{"compound": "bare (0001) face of beta-Si3N4", "system": "N atom (in C11H22HfN3; bonded to 2 C and Hf, and to Si of the surface; one of 2 alike) of reacted HfCp(NMe2)3 (split into C11H22HfN3 (on N and Si) and H (on N)), 0.67 nm⁻² coverage", "method": "r2SCAN ΔSCF on r2SCAN+rVV10 geometries", "remark": "its lab check passed, but had no case like this; the surface is metastable, as it has a lower form; other products may be lower", "core-level N 1s binding energy (from the vacuum level of the adsorbate-free surface, calibrated to one measured line) [eV]": 404.63, "core-level N 1s binding-energy shift (relative to the substrate's own line) [eV]": 1.99, "initial-state part of the N 1s shift (relative to the substrate's own line) [eV]": 1.87, "final-state (screening) part of the N 1s shift (relative to the substrate's own line) [eV]": 0.12}